Relaxed structures from a DFT study of a free-standing 1.48 nm thick (01-12) film of Pt2Al3 (P-3m1); 21 atomic layers

They can include metastable forms, forms that only their symmetry keeps from distorting, and reference structures, such as a clean host or a free molecule. Many lattices were held, and may come from another functional.

A film (21 Al and 14 Pt atoms), relaxed in PBEsol:
35
Lattice="4.2083 0 0 0 8.9475 0 0 0 27.8" pbc="T T F"
Al 2.104 3.144 7.321
Al 2.104 5.956 7.52
Pt 0 1.698 7.676
Pt 0 4.548 7.656
Al 2.104 0.35 7.834
Al 0 0.116 9.589
Al 0 6.049 9.617
Pt 2.104 7.537 9.618
Al 0 3.052 9.799
Pt 2.104 4.537 9.755
Al 2.104 3.07 11.734
Al 2.104 0.033 11.771
Pt 0 1.517 11.79
Pt 0 7.501 11.766
Al 2.104 5.937 11.861
Al 0 6.057 13.816
Pt 2.104 1.509 13.875
Al 0 3.01 13.9
Pt 2.104 4.511 13.925
Al 0 8.91 13.984
Al 2.104 0.082 15.939
Pt 0 4.502 16.01
Al 2.104 5.986 16.029
Pt 0 7.466 16.034
Al 2.104 2.949 16.066
Pt 2.104 1.483 18.045
Al 0 2.967 18.001
Al 0 5.903 18.211
Pt 2.104 7.43 18.182
Al 0 8.917 18.183
Al 2.104 5.669 19.966
Pt 0 1.472 20.144
Pt 0 4.322 20.124
Al 2.104 0.063 20.28
Al 2.104 2.876 20.479

A film (21 Al and 14 Pt atoms), relaxed in r2SCAN:
35
Lattice="4.2083 0 0 0 8.9475 0 0 0 27.8" pbc="T T F"
Al 2.104 3.161 7.298
Al 2.104 5.958 7.521
Pt 0 4.567 7.631
Pt 0 1.708 7.669
Al 2.104 0.38 7.844
Al 0 0.126 9.585
Al 0 6.052 9.603
Pt 2.104 7.553 9.6
Al 0 3.063 9.788
Pt 2.104 4.537 9.758
Al 2.104 3.074 11.734
Al 2.104 0.036 11.766
Pt 0 1.527 11.78
Pt 0 7.495 11.767
Al 2.104 5.941 11.853
Al 0 6.056 13.818
Pt 2.104 1.503 13.884
Al 0 3.01 13.9
Pt 2.104 4.516 13.916
Al 0 8.911 13.982
Al 2.104 0.078 15.947
Pt 0 4.493 16.02
Al 2.104 5.983 16.034
Pt 0 7.471 16.033
Al 2.104 2.945 16.066
Pt 2.104 1.482 18.042
Al 0 2.957 18.012
Al 0 5.893 18.215
Pt 2.104 7.414 18.2
Al 0 8.914 18.197
Al 2.104 5.639 19.956
Pt 0 4.311 20.131
Pt 0 1.453 20.169
Al 2.104 0.062 20.279
Al 2.104 2.859 20.502
